Simulation summary

formula  symmetry  case  theory  remark  result
bare Ru(0001)  -  reaction Ru(tmm)(CO)3 → Ru(tmm)(CO)2* + CO* (Ru(tmm)(CO)3 = tricarbonyl(trimethylenemethane)ruthenium) at a full inhibitor layer of thiophene (bound by thiophene → C4H4S*; 2.5 per nm²), less one molecule per cell,, 1.57 nm² cell, gas at 10 Pa  transition-state theory on rev-vdW-DF2//r²SCAN+rVV10  not checked against measurements; from a constrained structure, not a true saddle; the inhibitors move aside, over an unknown barrier; the top may be a constrained point on the way into the layer; with estimated vibrations  log10 of the first-order rate constant for reaction of the adsorbed species, in s⁻¹, at 250 °C 7.6
step Si3H8* + Cl* → SiH3SiH2SiH2* + HCl* on the Si-terminated (111) facet of the C54 phase of TiSi2  -  -  optB88-vdW//rev-vdW-DF2  the same calculation in rev-vdW-DF2 missed its lab check  Ea relative to separately adsorbed reactants 1.21 eV
free-standing rutile (P42/mnm) GeO2(101) slab with 5 cation layers  -  bare  r²SCAN+rVV10  not checked against measurements; the k-mesh can miss a band edge  E_vac − E_VBM averaged over both surfaces 7.78 eV; electron affinity referenced to the mean vacuum level of the two surfaces 5.62 eV; calculated energy gap (counting any surface states) 2.2 eV
Si (silicon)  Fd-3m  ordered alloy with B substituting for 1 of 8 Si atoms, neutral Si7B cell of symmetry P-43m, in tension along [111], other stresses relaxed  r²SCAN  -  lateral strain ε_lat normal to the plane containing the load axis and [1-10] at 15% longitudinal tensile strain -2.5 %; lateral strain ε_lat normal to the plane containing the load axis and [1-10] at 17.5% longitudinal tensile strain -2.6 %; lateral strain ε_lat normal to the plane containing the load axis and [1-10] at 18.2% longitudinal tensile strain -2.6 %; lateral strain ε_lat normal to the plane containing the load axis and [1-10] at 18.8% longitudinal tensile strain -2.7 %; lateral strain ε_lat normal to the plane containing the load axis and [1-10] at 19.4% longitudinal tensile strain -2.7 %
interfacial Co in the Rh(111)/Al2O3(0001) coincidence interface (alpha polymorph of Al2O3, Al-terminated)  -  most stable site, one solute atom per 0.75 nm², matched at 3:1 surface cells, rotated by 30°, Al2O3 strained by -2.2% and -2.2%  r²SCAN  an idealized interface, with no sites tried inside the Al2O3; the host has moments that may be an artifact  nearest Rh neighbour distance from the Co solute 2.61 angstrom; Hirshfeld magnetic moment on the Co solute atom 2.22 μB; Co solute Voronoi volume 13.2 Å^3
elementary step CHCHCHCHCCH* + * → CHCCHCHCCH* + H* on Mo(111)  -  -  optB88-vdW//rev-vdW-DF2  not checked against measurements  reaction energy at infinite separation of the adsorbed species -0.90 eV
amorphous indium zinc oxide with an atomic In:Zn ratio of 1:5  -  O atom (neighbours Zn at 1.97 Å (which has 4 O), Zn at 2.02 Å (4 O), Zn at 2.04 Å (4 O), Zn at 2.12 Å (3 O); 2.35 Å from the defect) with the most spin in its sphere at an O vacancy holding two H (charge +1; as two H on metals; the missing O was bonded to 4 Zn; nearest metals Zn at 1.8 Å, Zn at 1.9 Å, Zn at 2.3 Å, Zn at 2.4 Å and Zn at 3.1 Å)  LAK on r²SCAN geometries  a learned potential made the glass; the structure isn't a minimum in HSE06; this form is never the stable one in HSE06  isotropic hyperfine interaction constant of the ¹⁷O nucleus -43.0 MHz; ¹⁷O hyperfine tensor eigenvalue closest to zero -16.0 MHz; intermediate-magnitude principal component of the oxygen-17 hyperfine interaction -16.0 MHz; ¹⁷O hyperfine tensor eigenvalue of greatest magnitude -96.0 MHz
a-In–Ga–Zn–O with cation ratio In:Ga:Zn = 10:1:1  -  O atom (bonded to 3 In; 3.45 Å from the defect) at interstitial H (charge -1; as H on metal; nearest metals In at 1.8 Å, In at 1.9 Å, Ga at 3.1 Å, Ga at 3.3 Å and In at 3.3 Å)  r²SCAN  not checked against measurements; a learned potential made the glass; usually not the lowest form at this charge; includes a lasting rearrangement of the glass; without the cell's charged background, about 0.2 eV higher per unit of positive charge; with the core hole its sign may differ  O 1s binding energy shift in the initial-state approximation, relative to the O mean in the pristine film -0.61 eV; initial-state contribution to the O 1s binding energy shift, referenced to the same atom with no defect present -0.18 eV
reaction Ir(EtCp)(cod)* → Ir(cyclo[CH2CH2CHCHCH2CHCHCH])(EtCp)* + H* on Al/Ir-terminated IrAl(110)  -  cod: 1,5-cyclooctadiene  RPBE//rev-vdW-DF2  this method puts whole depositions too far uphill  reaction energy at infinite separation of the adsorbed species 0.05 eV
a free-standing (100) film of 8 cation layers cut from tetragonal (P42/nmc) Hf0.5Zr0.5O2  -  indexed on a 3.6 × 3.6 × 5.2 Å cell, Hf and Zr in alternate planes, at -3% biaxial strain, bare  PBEsol on r²SCAN+rVV10 geometries  not checked against measurements  energy of the corresponding bulk at the same strain with respect to unstrained monoclinic (P21/c) bulk 129.6 meV per cation
beta-Si3N4  P63/m  Ge on Si's site next to a vacancy of N, charge 0, spin 1/2, on the N site with 3 Si at a mean 1.73 Å, about Cs symmetry, nucleus: N with 3 Si at 1.73 to 1.75 Å, 3.69 Å from the atom with the most spin, mean of 2 alike  HSE  -  isotropic ¹⁴N hfcc 8.28 MHz; ¹⁴N anisotropic hyperfine constant b (A∥ = a + 2b) 0.90 MHz; ¹⁴N nuclear quadrupole coupling constant -2.35 MHz; η 0.25; spin-up minus spin-down electron count in the atom's Voronoi cell 0.017 electrons; local s-channel spin population (PAW-sphere projection) 0.003 electrons
tetragonal hafnia  -  Cr_Hf  HSE  less sure for a partly filled d or f shell; a charge may not be stable; the host's gap may be too narrow; this method missed its lab check  (2+/1+) defect level above the top of the valence band 1.28 eV; (2+/1+) defect level below the bottom of the conduction band 5.04 eV; (1+/0) defect level above the top of the valence band 1.40 eV; (1+/0) defect level below the bottom of the conduction band 4.92 eV
H_i in low-density a-InGaZnO4 (ρ = 5.53 g/cm³)  -  168-atom sample no. 1, Fermi level at the conduction band minimum, against ½H2  HISS  a learned potential made the glass; the activation energy is too high, to judge by measurements; the highest saddle's energy is only estimated  formation energy of the most stable site plus percolation barrier for migration, charge +1 0.71 eV
gaseous Co(SiH3)  -  name: (silyl)cobalt  PBE0-D3(BJ)//ωB97X-D3(BJ)  not checked against measurements  vertical ionization energy 7.75 eV; ionization energy (adiabatic) 7.56 eV
gas-phase dissociation ZrCl(OMe)2⁺ → Zr(OMe)2 + Cl⁺  -  -  ωB97M-V//ωB97X-D3(BJ)  not checked against measurements; a ground state's spin is unsure; spin-contaminated  D(0 K) 11.94 eV
pristine monoclinic ZrO2(-111) slab after adding 0.8 HF per nm² as adsorbate  -  reaction HF(g) → HF(surface, split or whole), 1.33 nm² cell  rev-vdW-DF2//r²SCAN+rVV10  not checked against measurements  average ΔE of reaction over the coverage range from zero to the present coverage -1.90 eV
cubic Br3 Cs1 Hg1  Pm-3m  r2SCAN structure  PBEsol + Boltzmann transport with a constant relaxation time  the same calculation in r2SCAN missed its lab check on Hall coefficients for a constant mean free path; without dispersion, so weakly bound layers or chains may lie too far apart; the mean Hall coefficient's sign depends on the scattering that is assumed  295 K ordinary Hall coeff. (low field, − for electrons, + for holes) -61.3 ×10⁻¹⁰ m³/C
dehydrated surface of amorphous SiO2 bearing strained, exposed Si centers and 1.4 free OH groups per square nanometer  -  reaction B2H6 → B2H5* + H* (in which further bonds part too, opening one of the surface's Si-O bonds), 1.45 nm² cell, gas at 10 Pa  transition-state theory on rev-vdW-DF2//r²SCAN+rVV10  this method missed its lab check on sticking probabilities; one patch of a glass that a learned potential made; other bonds change too; the slab has a lower form  log10 of the reverse rate constant in s⁻¹ at 250 °C -2.4
La-substituted polar orthorhombic Hf0.5Zr0.5O2 with La on 6.25% of cation sites and 1.56% of the O sites vacant to compensate it  -  (111) film at -1% biaxial strain, one quasi-random Hf15Zr15La2O63 cell, uniform polarization reversal with the polar and spacer layers swapping roles  r²SCAN+rVV10  -  mean anion–cation relative displacement 0.549 angstrom; anion effective charge Z_eff averaged over its displacement -1.96 e
W4 cluster adsorbed on the bare TiN(111) surface with Ti termination  -  lowest flat-lying form  GGA-PBEsol  includes a change of the slab's own moment; the slab's magnetism may be an artefact  shortest W-W bond length in the cluster 2.45 angstrom; shortest adsorbate–Ti(surface) distance 2.57 angstrom; total Bader charge of the cluster -2.16 e; cluster-projected net spin moment, Hirshfeld scheme 0.0 μB; cluster–support adhesion energy, E_adh (gas-phase cluster fixed in the adsorbed geometry as reference, positive for binding) 14.80 eV
H-covered Si(001)-2×1  -  reaction Si3H8(g) + H* → Si2H5* + SiH4(g) (exchange with a surface group; the molecule's Si atom gives one of its own H atoms to the leaving group, and takes the surface's) at a surface Ge atom next to Si, 2.36 nm² cell  RPBE//r²SCAN+rVV10  not checked against measurements  adsorption energy before reaction (negative if bound) 0.45 eV; energy of reaction between isolated reactants and isolated products -0.04 eV; energy change from separated reactants to products still adsorbed on the surface 0.15 eV; energy needed to release the adsorbed product into the gas phase -0.19 eV
4H-silicon carbide  P6_3mc  Sc_Si-H_i complex, 4H polytype, charge 0, Cs symmetry, local vibrational mode: the 2nd highest of 4, a bend or wag of H across its bond to C  HSE06 at r²SCAN's lattice  -  harmonic wavenumber ν̃ 1029 1/cm
reaction Ir(MeCp)(cod)* → Ir(cod)* + (MeCp)* on Ir(211)  -  cod: 1,5-cyclooctadiene  harmonic transition-state theory on RPBE//rev-vdW-DF2  -  log10 of the forward rate constant in s⁻¹ at 200 °C 10.1; log10 of the forward rate constant in s⁻¹ at 300 °C 10.6; log10 of the forward rate constant in s⁻¹ at 400 °C 10.9; base-10 logarithm of the per-site reverse rate constant in s⁻¹ at 300 °C and unit coverages -8.8; log10 of the reactive sticking probability at 300 °C 0.0
loss of CO from FeF2(CO)2 to give FeF2(CO) in the gas phase  -  -  B2GP-PLYP-D3(BJ)//ωB97X-D3(BJ)  not checked against measurements  bond strength (BDE, 0 K) 0.46 eV
interstitial B at the Σ7 (321)[-111] symmetric tilt grain boundary in CsCl-type NiAl  -  one solute atom per 0.92 nm²  r²SCAN  not checked against measurements  interstitial segregation energy from bulk NiAl at the lowest-energy segregation site (negative if exothermic) -2.81 eV
gas-phase ion-pair formation e⁻ + GaMe2(OMe) → GaMe(OMe)⁺ + CH3⁻ + e⁻  -  -  ωB97M-V//ωB97X-D3(BJ)  not checked against measurements  thermodynamic energy threshold E_thr at 0 K 9.70 eV
an isolated pair of neutral Br and Rb atoms  -  lowest electronic state found, spin-unrestricted  scalar-relativistic r²SCAN  -  ⟨S²⟩ value at R = 1.3 Å 0.00; ⟨S²⟩ value at R = 1.4 Å 0.00; ⟨S²⟩ value at R = 1.5 Å 2.00; ⟨S²⟩ value at R = 1.6 Å 2.00; ⟨S²⟩ value at R = 1.8 Å 0.00; ⟨S²⟩ value at R = 2 Å 0.00
β-gallium(III) oxide  -  Hg_Ga, on the Ga site with 6 O neighbours at a mean 2.00 Å, net spin 2 μB at charge +1 and 1 μB at charge 0  DD-r²SCAN  such values missed their lab check  photoluminescence linewidth at 0 K for recombination of a conduction-band electron with the defect in charge state +1 0.47 eV
gaseous ZnCl(O2CH)⁺  -  doublet, rearranged, cation of: chloro(formato)zinc  ωB97X-D3(BJ)  -  Hirshfeld atomic charge of Zn 0.76 e; Hirshfeld atomic charge of Cl -0.16 e; Hirshfeld spin density on Zn 0.00; Hirshfeld spin density on Cl 0.00
Au adatom on free-standing 1L 1H-WS2 with a V_W + 3V_S defect complex of adjacent sites, cut from the upper face  -  -  r²SCAN+rVV10  not checked against measurements; leaving the opening costs more  penetration barrier through the sheet from the most stable site 0.56 eV
extra Bi atom in organosilicate glass (SiCOH) with CH2 as a quarter of its bridges  -  charge -1, Fermi level at mid-gap, mean over cells' lowest sites  DD-PBE0 on r²SCAN geometries  not checked against measurements; the glass is a bond-switching model  solution energy relative to an isolated Bi atom 2.13 eV
hexagonal B1 Lu1 Ni4  P6/mmm  -  RPBE + Boltzmann transport  the same calculation in r2SCAN missed its lab check  electron-phonon resistivity at 295 K along [100] 27.1 μΩ·cm; ρph along the c axis at 295 K 10.4 μΩ·cm; average electrical resistivity over crystal directions at 295 K, phonon scattering only 17.7 μΩ·cm